Simulation summary

Formula, Symmetry, Case, Theory, Remark, Result
In4Al2N3As3, "P3m1, No. 156", at 6 GPa, LDA, -, density of states within about 0.4 eV of the Fermi energy 0.124 states/eV per atom
Zr8V3CrIr4, Pm-3m, -, PBEsol, -, density of states within about 0.4 eV of the Fermi energy 0.906 states/eV per atom; spin polarization P close to the Fermi level -43.85 %; largest atomic spin magnetic moment 1.470 μ_B
Ti5TaRu6, "Cmmm, No. 65", -1% biaxial strain in the (100) plane, PBEsol, -, density of states within about 0.4 eV of the Fermi energy 0.473 states/eV per atom; total energy per atom referenced to zero strain 4.247 meV/atom; half-trace of the in-plane stress tensor (compression negative) -4.451 GPa
In2AlSb3, "Fmmm, No. 69", -, r2SCAN, "doubtful: the cells may differ in a second way, such as a distortion that only some of them made, so their differences needn't come from the stated change", density of states within about 0.4 eV of the Fermi energy 0.524 states/eV per atom
BaLa5S8, "I-4, No. 82", -, r2SCAN+D4, -, density of states within about 0.4 eV of the Fermi energy 0.604 states/eV per atom
Ni5AgIn9, "P31m, No. 157", +1% biaxial strain in the (0001) plane, PBEsol, -, density of states within about 0.4 eV of the Fermi energy 0.318 states/eV per atom; half-trace of the in-plane stress tensor (compression negative) 1.894 GPa
Sc4H11F, "Cm, No. 8", -, AM05, -, density of states within about 0.4 eV of the Fermi energy 0.051 states/eV per atom
Ta2MnSe4, "C2/m, No. 12", spins 120° spiral, PBEsol, -, density of states within about 0.4 eV of the Fermi energy 0.411 states/eV per atom; largest atomic spin magnetic moment 3.878 μ_B; ΔE vs. the calculation with initially parallel spins -52.25 meV per Mn atom
Pd4Mg3Al, "P4/mmm, No. 123", P4/mmm order with 33% unlike pairs, PBEsol, -, density of states within about 0.4 eV of the Fermi energy 0.366 states/eV per atom
VSn4, "I-42m, No. 121", -, LDA, -, density of states within about 0.4 eV of the Fermi energy 0.652 states/eV per atom
FeRu3, I4/mmm, -, LDA, -, density of states within about 0.4 eV of the Fermi energy 1.192 states/eV per atom; largest atomic spin magnetic moment 1.033 μ_B; magnetocrystalline anisotropy per atom (positive favours an easy axis over an easy plane) 0.014 meV/atom; K_MCA (> 0 for an easy axis) 0.183 MJ/m³; orbital magnetic moment of the most magnetic element 0.041 μ_B
TiSn2NbSe8, P3m1, -, OFR2, -, density of states within about 0.4 eV of the Fermi energy 0.305 states/eV per atom